1. NpNi2Ge2 in I4/mmm: DFT (PBEsol) (remark: not the ground state) crystallographic density Dx 10.67 g/cm³, average nearest-neighbour interatomic distance 2.480 Å, unit-cell parameter a 3.987 Å, lattice parameter c 9.788 Å, mean bond length between the Ni site and its 4 nearest neighbours 2.331 Å [measured: c = 9.556 Å (ThCr2Si2 type)]
2. Zr4Ir4Si3Ge in Pm, uniaxially strained by -4.5% along [100]: DFT (r2SCAN) unit-cell parameter a 6.283 Å, cell parameter along the b axis 4.042 Å, lattice parameter c 7.519 Å, crystallographic density Dx 11.22 g/cm³, average nearest-neighbour interatomic distance 2.544 Å, min. Ge–1NN distance 2.492 Å
3. BeCd3S4 in I-42m, uniaxially strained by -1% along [110]: PBEsol0 theoretical direct band gap 3.220 eV
4. MnRu2PdCo2 in P4mm, lattice fixed to that of MnFe2PdCo2: hybrid DFT (HSE06) density of states within about 0.2 eV of the Fermi energy 0.341 states/eV per atom, electron spin polarization in an energy window around EF -25.52 %, largest single-site spin moment (m_max) 3.833 μB